DFT results

Q: What does PBEsol give for pyrite-type platinum dinitride (uniaxial strain ∥ [001]: -1.5%)?
A: The volume is 9.1 Å³ per atom.